DFT results

LaHgGe (C2/m)
functional: r²SCAN
ε_2 at 3 eV excluding the intraband (Drude) term: 16
ε_2 at 5 eV excluding the intraband (Drude) term: 9.0

YHg (Pm-3m)
functional: r²SCAN
ε_2 at 0.5 eV excluding the intraband (Drude) term: 15
ε_2 at 0.75 eV excluding the intraband (Drude) term: 8.9
ε_2 at 1 eV excluding the intraband (Drude) term: 12
ε_2 at 1.25 eV excluding the intraband (Drude) term: 15
ε_2 at 1.5 eV excluding the intraband (Drude) term: 18
ε_2 at 2 eV excluding the intraband (Drude) term: 17